{"compound": "Pb5ZnS3Te3", "space_group": "P3m1", "system": "on the lattice of Pb5CdS3Te3", "method": "evGW0@r2SCAN", "onset of the high-absorption region (α ≥ 10/μm) [eV]": 1.698, "reflectance R at λ = 589 nm [%]": 49.69, "optical constant n at 589 nm": 5.401, "optical constant k at λ = 589 nm": 1.403, "optical constant n at 193 nm": 1.180, "optical constant k at λ = 193 nm": 1.788}
{"compound": "Be2Si2SbAs3", "space_group": "C2", "method": "r2SCAN", "onset of the high-absorption region (α ≥ 10/μm) [eV]": 2.537, "reflectance R at λ = 589 nm [%]": 34.82, "optical constant n at 589 nm": 3.878, "optical constant k at λ = 589 nm": 0.070, "optical constant n at 193 nm": 1.464, "optical constant k at λ = 193 nm": 2.778}
{"compound": "Sc4In3N7", "space_group": "I4/mmm", "method": "SOGGA11-X", "onset of the high-absorption region (α ≥ 10/μm) [eV]": 4.530, "reflectance R at λ = 589 nm [%]": 18.80, "optical constant n at 589 nm": 2.531, "optical constant k at λ = 589 nm": 0.000, "optical constant n at 193 nm": 3.378, "optical constant k at λ = 193 nm": 1.363}
{"compound": "YGeTaO6", "space_group": "P312", "method": "DD-r2SCANH", "onset of the high-absorption region (α ≥ 10/μm) [eV]": 6.580, "reflectance R at λ = 589 nm [%]": 10.03, "optical constant n at 589 nm": 1.927, "optical constant k at λ = 589 nm": 0.000, "optical constant n at 193 nm": 2.527, "optical constant k at λ = 193 nm": 0.070}
{"compound": "SiAsS3", "space_group": "C2/m", "method": "B3PW91", "onset of the high-absorption region (α ≥ 10/μm) [eV]": 3.214, "reflectance R at λ = 589 nm [%]": 25.50, "optical constant n at 589 nm": 3.040, "optical constant k at λ = 589 nm": 0.000, "optical constant n at 193 nm": 1.378, "optical constant k at λ = 193 nm": 1.756}
{"compound": "ZrPtS3Se", "space_group": "Pm", "method": "HLE16", "onset of the high-absorption region (α ≥ 10/μm) [eV]": 1.468, "reflectance R at λ = 589 nm [%]": 42.21, "optical constant n at 589 nm": 3.887, "optical constant k at λ = 589 nm": 1.738, "optical constant n at 193 nm": 1.404, "optical constant k at λ = 193 nm": 1.290}
{"compound": "Na5InF8", "space_group": "I-4", "method": "HSE06", "onset of the high-absorption region (α ≥ 10/μm) [eV]": 7.771, "reflectance R at λ = 589 nm [%]": 2.341, "optical constant n at 589 nm": 1.361, "optical constant k at λ = 589 nm": 0.000, "optical constant n at 193 nm": 1.465, "optical constant k at λ = 193 nm": 0.000}
{"compound": "chalcopyrite AgAlSe2", "space_group": "I-42d", "system": "+1.6% uniaxial strain along [110]", "method": "r2SCAN", "onset of the high-absorption region (α ≥ 10/μm) [eV]": 3.280, "reflectance R at λ = 589 nm [%]": 21.77, "optical constant n at 589 nm": 2.745, "optical constant k at λ = 589 nm": 0.103, "optical constant n at 193 nm": 2.457, "optical constant k at λ = 193 nm": 1.634, "lab value": "unstrained AgAlSe2 (chalcopyrite, I-42d): refractive index 2.47"}
{"compound": "Ga2Al4P5As", "space_group": "P3m1", "system": "-4.5% biaxial strain in the (0001) plane", "method": "HSE06", "onset of the high-absorption region (α ≥ 10/μm) [eV]": 3.981, "reflectance R at λ = 589 nm [%]": 23.99, "optical constant n at 589 nm": 2.920, "optical constant k at λ = 589 nm": 0.000, "optical constant n at 193 nm": 2.402, "optical constant k at λ = 193 nm": 3.188}
{"compound": "HfSi3C4", "space_group": "Amm2", "system": "Imm2 order with 42% unlike pairs", "method": "AK13", "onset of the high-absorption region (α ≥ 10/μm) [eV]": 3.252, "reflectance R at λ = 589 nm [%]": 25.88, "optical constant n at 589 nm": 3.071, "optical constant k at λ = 589 nm": 0.000, "optical constant n at 193 nm": 2.820, "optical constant k at λ = 193 nm": 1.905}
{"compound": "Cs2LiAgBr2Cl2", "space_group": "Pmm2", "method": "PBEsol", "onset of the high-absorption region (α ≥ 10/μm) [eV]": 4.237, "reflectance R at λ = 589 nm [%]": 10.12, "optical constant n at 589 nm": 1.933, "optical constant k at λ = 589 nm": 0.000, "optical constant n at 193 nm": 2.477, "optical constant k at λ = 193 nm": 0.735}
{"compound": "Mg5Se4Te", "space_group": "I4/mmm", "method": "r2SCAN", "onset of the high-absorption region (α ≥ 10/μm) [eV]": 3.815, "reflectance R at λ = 589 nm [%]": 20.78, "optical constant n at 589 nm": 2.675, "optical constant k at λ = 589 nm": 0.000, "optical constant n at 193 nm": 2.151, "optical constant k at λ = 193 nm": 2.068}
{"compound": "wolframite-type GaTaO4", "method": "HSE06", "onset of the high-absorption region (α ≥ 10/μm) [eV]": 5.710, "reflectance R at λ = 589 nm [%]": 12.76, "optical constant n at 589 nm": 2.111, "optical constant k at λ = 589 nm": 0.000, "optical constant n at 193 nm": 3.028, "optical constant k at λ = 193 nm": 0.800}
{"compound": "Y2Ga4ScAlN8", "space_group": "Amm2", "system": "-3% uniaxial strain along [001], other dimensions held", "method": "HLE16", "onset of the high-absorption region (α ≥ 10/μm) [eV]": 4.095, "reflectance R at λ = 589 nm [%]": 17.78, "optical constant n at 589 nm": 2.458, "optical constant k at λ = 589 nm": 0.000, "optical constant n at 193 nm": 2.522, "optical constant k at λ = 193 nm": 1.745}
{"compound": "kappa-Al2O3", "method": "r2SCAN", "onset of the high-absorption region (α ≥ 10/μm) [eV]": 7.467, "reflectance R at λ = 589 nm [%]": 6.958, "optical constant n at 589 nm": 1.717, "optical constant k at λ = 589 nm": 0.000, "optical constant n at 193 nm": 1.924, "optical constant k at λ = 193 nm": 0.066, "lab value": "Al2O3 (corundum, R-3c): refractive index 1.76 (average value)"}
{"compound": "BaGeAs2O8", "space_group": "C2/m", "system": "+1.6% biaxial strain in the (001) plane", "method": "LAK", "onset of the high-absorption region (α ≥ 10/μm) [eV]": 5.055, "reflectance R at λ = 589 nm [%]": 8.313, "optical constant n at 589 nm": 1.810, "optical constant k at λ = 589 nm": 0.000, "optical constant n at 193 nm": 2.054, "optical constant k at λ = 193 nm": 0.420}
{"compound": "CdB2O4", "space_group": "Cccm", "method": "SCAN", "onset of the high-absorption region (α ≥ 10/μm) [eV]": 5.540, "reflectance R at λ = 589 nm [%]": 8.154, "optical constant n at 589 nm": 1.799, "optical constant k at λ = 589 nm": 0.000, "optical constant n at 193 nm": 2.055, "optical constant k at λ = 193 nm": 0.299}
{"compound": "SiGe", "space_group": "P-4m2", "system": "+0.5% biaxial strain in the (100) plane", "method": "PBEsol", "onset of the high-absorption region (α ≥ 10/μm) [eV]": 1.814, "reflectance R at λ = 589 nm [%]": 47.95, "optical constant n at 589 nm": 5.186, "optical constant k at λ = 589 nm": 1.260, "optical constant n at 193 nm": 0.717, "optical constant k at λ = 193 nm": 2.575}
{"compound": "Ti4Co3IrP4", "space_group": "P-43m", "method": "TASK", "onset of the high-absorption region (α ≥ 10/μm) [eV]": 2.396, "reflectance R at λ = 589 nm [%]": 44.56, "optical constant n at 589 nm": 5.014, "optical constant k at λ = 589 nm": 0.068, "optical constant n at 193 nm": 1.732, "optical constant k at λ = 193 nm": 1.957}
{"compound": "MgC2", "space_group": "P42/mnm", "system": "-0.8% biaxial strain in the (001) plane", "method": "DD-RSH-CAM", "onset of the high-absorption region (α ≥ 10/μm) [eV]": 6.379, "reflectance R at λ = 589 nm [%]": 10.74, "optical constant n at 589 nm": 1.975, "optical constant k at λ = 589 nm": 0.000, "optical constant n at 193 nm": 2.761, "optical constant k at λ = 193 nm": 0.158}
{"compound": "CsAgCdS2", "space_group": "I-4m2", "method": "evGW0@r2SCAN", "onset of the high-absorption region (α ≥ 10/μm) [eV]": 3.488, "reflectance R at λ = 589 nm [%]": 16.21, "optical constant n at 589 nm": 2.348, "optical constant k at λ = 589 nm": 0.000, "optical constant n at 193 nm": 2.424, "optical constant k at λ = 193 nm": 1.125}
{"compound": "CaBiO3", "space_group": "R-3", "method": "HLE17", "onset of the high-absorption region (α ≥ 10/μm) [eV]": 1.437, "reflectance R at λ = 589 nm [%]": 11.64, "optical constant n at 589 nm": 1.588, "optical constant k at λ = 589 nm": 0.701, "optical constant n at 193 nm": 1.872, "optical constant k at λ = 193 nm": 1.331}
{"compound": "Rb3CoH6", "space_group": "Fm-3m", "system": "+2.4% biaxial strain in the (111) plane, other dimensions held", "method": "B1WC", "onset of the high-absorption region (α ≥ 10/μm) [eV]": 5.566, "reflectance R at λ = 589 nm [%]": 7.865, "optical constant n at 589 nm": 1.780, "optical constant k at λ = 589 nm": 0.000, "optical constant n at 193 nm": 2.117, "optical constant k at λ = 193 nm": 1.394}
{"compound": "CsMg3ZnPAs2", "space_group": "Pmm2", "system": "-0.5% biaxial strain in the (010) plane", "method": "GAM", "onset of the high-absorption region (α ≥ 10/μm) [eV]": 2.250, "reflectance R at λ = 589 nm [%]": 32.28, "optical constant n at 589 nm": 3.596, "optical constant k at λ = 589 nm": 0.341, "optical constant n at 193 nm": 1.035, "optical constant k at λ = 193 nm": 1.921}